First-principles data

trigonal ordered In0.25Ga0.5Al0.25Se [#156], Zn_Al (next to 1 In and 3 Se), 1 in every 6 substituted; SevenNet-0+D3(BJ) (machine-learned potential); substitution energy 0.5 eV
L10 AuCu, Ca_Cu, 1 in every 16 substituted; r2SCAN; substitution energy -0.6 eV
orthorhombic ordered Ti5Ge1.5Si1.5 [#38], As_Si (site 2 of 2), 1 in every 6 substituted; PET-OMAD-S (machine-learned potential); substitution energy -0.5 eV
trigonal Ga8N5P3 [#156], Se_N (site 1 of 5), 1 in every 15 substituted; r2SCAN+D4; substitution energy 0.8 eV